Calculated properties

gas-phase reaction Pb(NEtMe)4 → Pb(NEtMe)3 + NEtMe
functional: a collision-limit estimate on ωB97M(2)//PBE0-D3(BJ)
remark: not checked against measurements
log10 of an upper bound on the high-pressure rate constant in s⁻¹ (200 °C): 7.6
log10 of an upper bound on the high-pressure rate constant in s⁻¹ (300 °C): 10.0
log10 of an upper bound on the high-pressure rate constant in s⁻¹ (400 °C): 11.7

monoclinic hafnium(IV) oxide (No. 14), phosphorus on the hafnium site (P_Hf), N↑ − N↓ equivalent to 0 μB at q = +1 and 1 μB at q = 0, higher-lying local minimum at q = 0
functional: HSE06
remark: one charge is never the lowest (negative U)
mass-weighted displacement ΔQ between the charge states (+1/0): 3.42 amu^½ Å
largest displacement of an atom between the charge states (+1/0): 0.21 Å

amorphous Al2O3 with 7.2 OH/nm², reaction [C6H5N]H* + Ru(EtCp)2 → [C6H5N]Ru(EtCp)* + EtCpH (Ru(EtCp)2 = bis(ethylcyclopentadienyl)ruthenium) at a full inhibitor layer of aniline (bound by aniline + OH* → C6H6N* + H2O; 4.5 per nm²), less one molecule per cell,, 1.11 nm² supercell, gas pressure 10 Pa
functional: transition-state theory on ωB97M-V//r2SCAN+rVV10
remark: not checked against measurements; a higher saddle may lie on the way; crowded by its periodic images; one patch of a glass that a learned potential made; the slab has a lower form; with estimated vibrations
Arrhenius activation energy of the reaction from the adsorbed state (250 °C): 4.02 eV
log10 of the rate constant of the reaction from the adsorbed state in s⁻¹ (250 °C): -26.8

an O vacancy near the interface of amorphous Al2O3 on amorphous SiO2, 0.5 Å into the amorphous SiO2 from interface 1, total charge +1, reaction: H in the O vacancy → the vacancy + H on a nearby anion
functional: r2SCAN + harmonic transition-state theory
remark: one path at one site in one model; more than one step, with one saddle converged; the products have a lower arrangement; only H's modes are counted; no tunnelling; not checked against measurements
kinetic isotope effect on the reverse rate, hydrogen over deuterium (at 125 °C): 3.7
kinetic isotope effect on the reverse rate, hydrogen over deuterium (at 400 °C): 2.3

amorphous 10:1:1 indium-gallium-zinc oxide, In atom (bonded to 6 O; to 5 O without the defect; 3.76 Å from the defect) at interstitial H (charge -1; as a hydroxyl; nearest metals In at 2.6 Å, In at 2.6 Å, In at 2.8 Å, In at 2.9 Å and In at 3.0 Å)
functional: LAK on r2SCAN geometries
remark: such values missed their lab check, which had only other elements; a learned potential made the glass; it may ionize in a larger cell; metals trap two of the electrons, and in HSE06 such forms are almost never as stable as charge +1; includes a lasting rearrangement of the glass
quadrupole coupling C_Q of ¹¹⁵In: 107 MHz

ring cleavage of surface-bound cyclo[C(CHC)CCCHCHCH] to give the open-chain species CCHCHCHC(C)CHC* on Ru(0001)
functional: harmonic transition-state theory on r2SCAN+rVV10//rev-vdW-DF2
remark: the same calculation in rev-vdW-DF2 missed its lab check on barriers
log10 of the forward rate constant in s⁻¹ (200 °C): 3.7
log10 of the forward rate constant in s⁻¹ (300 °C): 5.4
log10 of the forward rate constant in s⁻¹ (400 °C): 6.6
log10 of the backward rate constant in s⁻¹ (300 °C): 1.9

a-InGaZnO4 at a low density of 5.53 g/cm³, In atom (neighbours O at 2.09, 2.13, 2.18, 2.18, 2.19 and 2.19 Å; nearest metal Zn at 2.96 Å; 4.18 Å from the defect) at interstitial H (charge 0; as H on metal; nearest metals Zn at 1.7 Å, Zn at 1.8 Å, Ga at 2.6 Å, Ga at 3.3 Å and Zn at 3.3 Å)
functional: LAK on r2SCAN geometries
remark: a learned potential made the glass; this form is never the stable one in HSE06
net s spin on the atom (in its PAW sphere): -0.003 electrons
net p spin on the atom (in its PAW sphere): 0.001 electrons
net d spin on the atom (in its PAW sphere): 0.005 electrons

Au(111) at zero adsorbate coverage, etch step CHF3(g) → CHF2 (on 1 Au) + F (on 2 Au) (CHF3 breaking its C-F bond), cell area 1.16 nm²
functional: transition-state theory on RPBE//r2SCAN+rVV10
remark: not checked against measurements; a structure isn't fully relaxed
log10 of the rate of crossing the barrier in s⁻¹ (from the gas at 1 Torr, per free site, 25 °C): -49.1
log10 of the rate of crossing the barrier in s⁻¹ (from the gas at 1 Torr, per free site, 250 °C): -26.6
log10 of the rate of crossing the barrier in s⁻¹ (from the gas at 1 Torr, per free site, 600 °C): -14.5

V_Se in free-standing monolayer 1T-HfSe2
functional: rev-vdW-DF2
remark: depends on the cell's size; not checked against measurements
formation energy when neutral (from solid Se): 2.71 eV
formation energy when neutral (Hf-rich): 0.80 eV
formation energy when neutral (Se-rich): 2.71 eV

Cl-terminated Si(001)-(2×1), reaction P(SiH3)3(g) + Cl* → P(SiH3)2* + SiH3Cl(g) (exchange with a surface group; the two bonds swap partners) at a surface Ge atom next to Ge, surface supercell of 2.36 nm²
functional: transition-state theory on rev-vdW-DF2//r2SCAN+rVV10
remark: not checked against measurements
log10 of the rate constant of crossing the barrier in s⁻¹ (from the adsorbed state, 800 °C): 5.1

the reaction Mo(NH2)F6* → Mo(NH)F6* + H* on Mo/N-terminated β-Mo2N(001)
functional: r2SCAN+rVV10//rev-vdW-DF2
remark: this method puts whole depositions too far uphill; may include the slab's own magnetism
reaction energy (each species adsorbed separately): 0.44 eV

RuF5* + AlCl2* -> RuF4* + AlCl2F* on Al-terminated RuAl (100)
functional: optB88-vdW//rev-vdW-DF2
remark: the same calculation in rev-vdW-DF2 missed its lab check
activation barrier from the separately adsorbed reactants: 0.61 eV

an isolated pair of neutral O and Ar atoms, lowest electronic state found, head-on collision, by centre-of-mass energy
functional: scalar-relativistic PBE0
remark: not checked against measurements
distance of closest approach (at 1000 eV): 0.3436 Å
distance of closest approach (at 3000 eV): 0.2097 Å

clean (100)-oriented TiN surface, reaction Ru(tmm)(CO)3 → Ru(tmm)(CO)2* + CO* (Ru(tmm)(CO)3 = tricarbonyl(trimethylenemethane)ruthenium) at a full inhibitor layer of 3-hexyne (bound by hexyne → C6H9* + ½ H2; 2.8 per nm²), 1.78 nm² supercell, gas pressure 10 Pa
functional: transition-state theory on rev-vdW-DF2//r2SCAN+rVV10
remark: not checked against measurements; from a constrained structure, not a true saddle; its electronic state is in doubt; the product can fall back, so it assumes a further step that takes 1 s; with estimated vibrations
log10 of the net rate per site in s⁻¹, ignoring competing reactions (150 °C): -21.8
log10 of the net rate per site in s⁻¹, ignoring competing reactions (250 °C): -20.2
log10 of the net rate per site in s⁻¹, ignoring competing reactions (350 °C): -19.1

amorphous TiO2 with 4.1 OH/nm², bis(ethylcyclopentadienyl)ruthenium adsorbed on a full inhibitor layer of acetic acid (bound by AcOH + OH* → C2H3O2* + H2O; 4.1 per nm²), less one molecule per cell,, 1.46 nm² supercell, gas pressure 10 Pa
functional: transition-state theory on r2SCAN+rVV10
remark: not checked against measurements; one patch of a glass that a learned potential made; with estimated vibrations
log10 of the equilibrium fractional coverage by the intact molecule, ignoring reactions (250 °C): -4.5

Ge_W in free-standing monolayer 2H-WS2
functional: rev-vdW-DF2
remark: such values missed their lab check
transition level above valence band (-1/-2): 1.86 eV
transition level below conduction band (-1/-2): 0.00 eV
transition level relative to the vacuum level (-1/-2): -4.06 eV

the gas-phase dissociation SH(OiPr)⁻ → S(OiPr) + H⁻
functional: ωB97M-V//ωB97X-D3(BJ)
remark: not checked against measurements
dissociation energy at 0 K: 2.70 eV

amorphous 2:3:1 indium-gallium-zinc oxide, Ga atom (bonded to 4 O at 1.78 to 1.87 Å), defect-free, melt-quenched sample 1
functional: HSE06 on r2SCAN geometries
remark: such values missed their lab check; a learned potential made the glass
quadrupole coupling C_Q of ⁷¹Ga: -19.6 MHz

gas-phase ion-pair formation e⁻ + YCl3(SMe2) → YCl3⁻ + Me2S⁺ + e⁻
functional: B2GP-PLYP-D3(BJ)//ωB97X-D3(BJ)
remark: not checked against measurements
thermochemical threshold energy at 0 K: 8.39 eV

hydroxylated monoclinic ZrO2(-111) with 4.5 bridging OH nm⁻², reaction O-H* + Zr(NMe2)4 → O-Zr(NMe2)3* + HNMe2 (Zr(NMe2)4 = tetrakis(dimethylamido)zirconium), 1.33 nm² supercell, gas pressure 10 Pa
functional: transition-state theory on ωB97M-V//r2SCAN+rVV10
remark: r2SCAN+rVV10 missed its lab check on sticking probabilities; a lower path may exist
log10 of the reverse rate constant in s⁻¹ (250 °C): 5.4
log10 of the reaction probability per collision (250 °C): 0.0

one Cs atom on free-standing graphene with a six-atom hole (one ring)
functional: rev-vdW-DF2 on r2SCAN+rVV10 geometries
remark: not checked against measurements; leaving the opening costs more
barrier to pass through the sheet from where it lands: 0.45 eV

amorphous 5:1:6 indium-gallium-zinc oxide, In atom (neighbours O at 2.12, 2.15, 2.17, 2.17, 2.32 and 2.32 Å; nearest metal In at 2.95 Å), defect-free, melt-quenched sample 3
functional: r2SCAN
remark: not checked against measurements; a learned potential made the glass
initial-state In 1s binding-energy shift (relative to its element's mean in the defect-free film): 0.06 eV

the reaction SiI3* → SiI2* + I* on Si-terminated NbSi2(10-12)
functional: rev-vdW-DF2
I-Si distance in the transition state (breaking bond): 3.25 Å
magnitude of the transition state's imaginary frequency (rigid slab): 46 cm-1
net Bader charge on the adsorbate in the transition state: -0.52 e
zero-point correction to the forward barrier: -0.01 eV

gas-phase oxidative addition Ru(PhEt) + SiH2Cl2 → Ru(SiH2Cl)(PhEt)Cl, PhEt: ethylbenzene
functional: ωB97X-D3(BJ)
Si-Cl distance (reacting bond in the second reactant): 2.04 Å
Si-Cl Mayer bond order (reacting bond in the second reactant): 1.18
Hirshfeld charge on the Si in the second reactant: 0.35 e

gaseous P(OMe), name: methoxophosphorus
functional: PBE0-D3(BJ)//ωB97X-D3(BJ)
remark: not checked against measurements
vertical ionization energy: 8.35 eV
adiabatic ionization energy: 8.03 eV
vertical electron affinity: 0.51 eV
adiabatic electron affinity: 0.62 eV
anion vertical detachment energy: 0.71 eV

amorphous 1:1:2 indium-gallium-zinc oxide, O atom (of those within 4 Å) whose 1s level changes most at an O vacancy holding one H (charge -1; with two electrons trapped on metals)
functional: HSE06 ΔSCF on r2SCAN geometries
remark: not checked against measurements; a learned potential made the glass; most sites may ionize in a larger cell; most sites include a lasting rearrangement of the glass; most sites are probably less stable than at charge +1
scatter (1σ) of the core-level O 1s binding-energy shift (over 13 sites): 0.68 eV

Sc substituting for Al paired with an N vacancy at the 180° domain wall on (21-30) in wurtzite AlN, kinked IDB*, kink spacing 2½ cells, migrating by kink motion, charge state +1, defect at fractional coordinates (0.333, 0.667, 0) and (-0.333, 0.333, 0) of the nonpolar parent cell, one defect per 82 Å² of wall
functional: HSE06 on r2SCAN+rVV10 geometries
remark: not checked against measurements; uncorrected for its images' field, which can attract the wall
binding energy to the wall (positive if they attract): 0.318 eV
size of its energy difference between the two domains: 0.000 eV

zinc monoselenide (No. 216), Cu on Zn's site at the intrinsic stacking fault on (111), q = -1
functional: r2SCAN
remark: not checked against measurements
segregation energy (on the site nearest the fault plane, negative if bound, from the side of the polar fault on which the guest's energy is lower): 0.030 eV
segregation energy (on the lowest site near the fault, negative if bound, from the side of the polar fault on which the guest's energy is lower): 0.009 eV

ionizing electron–RuBr2(CO)4 collision in the gas phase that yields the RuBr2(CO)3 cation, a neutral CO fragment and 2 free electrons
functional: r2SCAN-D4//ωB97X-D3(BJ)
remark: not checked against measurements
thermochemical threshold energy at 0 K: 10.14 eV

the reaction SiF3I* → SiF3* + I* on Ni/Si-terminated NiSi(010) (axes b < a < c)
functional: optB88-vdW//rev-vdW-DF2
remark: not checked against measurements
reaction energy (each species adsorbed separately): -1.24 eV

gaseous Mo(CO)(PH3)⁻, doublet, rearranged, anion of: carbonyl(phosphine)molybdenum
functional: ωB97X-D3(BJ)
Mo-C distance: 1.842 Å
Mo-P distance: 2.305 Å

gas-phase dissociation CrO2HEt → CrO2Et + H
functional: PBE0-D3(BJ)//ωB97X-D3(BJ)
remark: not checked against measurements; the double hybrid and the other functionals disagree
bond dissociation energy at 0 K: 2.02 eV